Within DFT-r2SCAN, a neutral N vacancy in LaFe2AsN (space group Cmcm) is found to have a vacancy-induced Δμ_tot of 0.00 μ_B.
Within r2SCAN+rVV10, orthorhombic Zr2O3Te (space group Pca21) is found to have a ρ of 6.33 g/cm3 and a cohesive energy per atom of 6.92 eV atom⁻¹.
Within DFT-r2SCAN, the orthorhombic La3SnC(001) surface (space group Pnma) is found to have an E_vac − E_F of 3.0 eV.
Within DFT-r2SCAN, monoclinic Ca(BF4)2 (space group P21/c) is found to have a formation energy per atom of -3.5 eV atom⁻¹.
Within r2SCAN, against HSE06's band edges, interstitial H in NaIrS2 (space group P-3m1) is found to have a donor transition level below the conduction band minimum of 0.92 eV, an energy of the defect's acceptor level (E_VBM = 0) of 1.30 eV and a distance of the deepest charge transition level from the closer band edge of 0.92 eV.
orthorhombic ZnSnN2 (space group Pna21) was studied in DFT-r2SCAN, where its modulus of rigidity equals 70 GPa and its Young's modulus equals 183 GPa.
the orthorhombic La3Pd4Sb4(107) surface (space group Immm) was studied in DFT-r2SCAN, where its surface energy per unit area equals 0.8 J/m².
the tetragonal Mg7MoSn8Sb16(101) surface (space group P-4) was studied in r2SCAN+rVV10, where its surface energy per unit area equals 0.5 J/m².